monoclinic Nb2SiTe4 in P2/m / r2SCAN+rVV10 / elastic constant C46: 3.2 GPa
orthorhombic TaWSi in Pnma / DFT-r2SCAN / elastic constant C44: 149 GPa / elastic constant C55: 112 GPa / elastic constant C66: 155 GPa
monoclinic TiTaTe4 in P2/m / r2SCAN+rVV10 / elastic constant C46: 5.7 GPa
Y2AlB2 in Cmmm / DFT-r2SCAN / elastic constant C11: 252 GPa / elastic constant C12: 65.1 GPa / elastic constant C13: 52.8 GPa / elastic constant C22: 106 GPa / elastic constant C23: 84.3 GPa / elastic constant C33: 182 GPa
Pb4O2(SO4)(OH)2 in P-1 / r2SCAN+rVV10 / elastic constant C45: 1.5 GPa / elastic constant C46: -0.9 GPa / elastic constant C56: 2.1 GPa
monoclinic Y3Cu2Zn4 in C2/m / DFT-r2SCAN / elastic constant C44: 32.0 GPa / elastic constant C55: 23.2 GPa / elastic constant C66: 32.3 GPa / elastic constant C15: -12.7 GPa / elastic constant C25: -4.2 GPa / elastic constant C35: -18.6 GPa
Ba4Pd2CuZn in P-6m2 / r2SCAN+rVV10 / elastic constant C11: 44.0 GPa / elastic constant C12: 22.6 GPa / elastic constant C13: 7.2 GPa / elastic constant C33: 24.6 GPa / elastic constant C44: 3.5 GPa
triclinic C11H16Cl2CuN4 in P-1 / r2SCAN+rVV10 / elastic constant C24: -9.5 GPa / elastic constant C25: 0.6 GPa / elastic constant C26: -1.9 GPa / elastic constant C34: -14.1 GPa / elastic constant C35: 2.3 GPa / elastic constant C36: -1.0 GPa
triclinic Li2C2O2N8·4H2O in P-1 / r2SCAN+rVV10 / elastic constant C11: 40.5 GPa / elastic constant C12: 23.9 GPa / elastic constant C13: 22.1 GPa / elastic constant C22: 43.0 GPa / elastic constant C23: 28.2 GPa / elastic constant C33: 76.3 GPa
orthorhombic ThFe2Al10 in Cmcm / DFT-r2SCAN / elastic constant C11: 231 GPa / elastic constant C12: 39.3 GPa / elastic constant C13: 44.5 GPa / elastic constant C22: 227 GPa / elastic constant C23: 40.4 GPa / elastic constant C33: 207 GPa
triclinic Fe9O10 in P-1 / r2SCAN+U / elastic constant C44: 70.0 GPa / elastic constant C55: 66.3 GPa / elastic constant C66: 53.5 GPa / elastic constant C14: -4.5 GPa / elastic constant C15: 5.5 GPa / elastic constant C16: -3.6 GPa
monoclinic (VO)2F4·3H2O in C2/c / r2SCAN+U+rVV10 / elastic constant C46: -0.2 GPa
monoclinic CoAlSi in P21/m / DFT-r2SCAN / elastic constant C46: -16.8 GPa
tetragonal Zr6RuPt in I4/mmm / DFT-r2SCAN / elastic constant C11: 184 GPa / elastic constant C12: 105 GPa / elastic constant C13: 93.8 GPa / elastic constant C33: 150 GPa / elastic constant C44: 63.9 GPa / elastic constant C66: 30.4 GPa
Sr3Al2Ge4 in C2/m / DFT-r2SCAN / elastic constant C11: 74.1 GPa / elastic constant C12: 43.7 GPa / elastic constant C13: 23.1 GPa / elastic constant C22: 121 GPa / elastic constant C23: 12.0 GPa / elastic constant C33: 117 GPa
tetragonal Sr2LaAg2 in P4/mbm / DFT-r2SCAN / elastic constant C11: 50.1 GPa / elastic constant C12: 25.3 GPa / elastic constant C13: 25.0 GPa / elastic constant C33: 39.5 GPa / elastic constant C44: 14.9 GPa / elastic constant C66: 14.5 GPa
triclinic C14H26N2O10 in P1 / r2SCAN+rVV10 / elastic constant C45: -2.3 GPa / elastic constant C46: 2.4 GPa / elastic constant C56: 1.9 GPa
monoclinic BaMo3O10 in P21/c / DFT-r2SCAN / elastic constant C46: -2.3 GPa
triclinic Ba6Cu11F34 in P-1 / DFT-r2SCAN / elastic constant C45: 0.7 GPa / elastic constant C46: -0.2 GPa / elastic constant C56: 2.5 GPa
orthorhombic Ca4Au3Sn in Pmm2 / DFT-r2SCAN / elastic constant C11: 57.9 GPa / elastic constant C12: 38.0 GPa / elastic constant C13: 32.6 GPa / elastic constant C22: 87.5 GPa / elastic constant C23: 37.7 GPa / elastic constant C33: 89.9 GPa
Ba2AgPtO6 in I4/m / DFT-r2SCAN / elastic constant C16: -3.0 GPa
monoclinic Rb2SbB3O8 in P21/c / DFT-r2SCAN / elastic constant C44: 24.0 GPa / elastic constant C55: 35.7 GPa / elastic constant C66: 36.5 GPa / elastic constant C15: 29.2 GPa / elastic constant C25: 14.1 GPa / elastic constant C35: 11.6 GPa
hexagonal LaCuZn4 in P-6m2 / DFT-r2SCAN / elastic constant C11: 131 GPa / elastic constant C12: 67.3 GPa / elastic constant C13: 55.3 GPa / elastic constant C33: 166 GPa / elastic constant C44: 51.4 GPa
monoclinic La6As2P3S in C2/m / r2SCAN+rVV10 / elastic constant C11: 171 GPa / elastic constant C12: 29.2 GPa / elastic constant C13: 33.3 GPa / elastic constant C22: 137 GPa / elastic constant C23: 67.2 GPa / elastic constant C33: 131 GPa